Cd2Hg2ZnS5 in I-4m2 by PBEsol0 => calculated band gap 2.09 eV
Na₂BaS₂ in P-3m1, #164 by DD-r2SCANH => calculated band gap 4.97 eV